NbW (R-3m)
functional: DFT-PBEsol
density of states within about 0.2 eV of the Fermi level: 0.881 states/eV per atom